First-principles data

crystal & symmetry & method & bulk modulus B$_{0}$ [GPa] \\
\hline
calcium-ferrite-type CaGa2O4 & Pnma & r²SCAN & 190 \\